Calculated properties

Crystal & Case & Method & Remark & Root-mean-square width of the entire electron spin resonance spectrum arising from indium, gallium and hydrogen hyperfine interactions [mT] & Standard deviation σ of the entire In, Ga and H hyperfine pattern in ESR after removing the nucleus with the largest contribution [mT] & Participation ratio (PR) of the spin density as a fraction of a roughly 170-atom cell \\
\hline
InGaZnO$_{4}$ in a low-density amorphous state at 5.53 g/cm³ & O vacancy (charge +1; the missing O was bonded to 2 In and 1 Ga; nearest metals Ga at 1.3 Å, In at 1.9 Å, In at 2.7 Å, Ga at 3.3 Å and Zn at 3.6 Å) & HSE06 on r2SCAN geometries & not checked against measurements; a learned potential made the glass; this form is never the stable one in HSE06 & 209.9 & 37.2 & 0.048 \\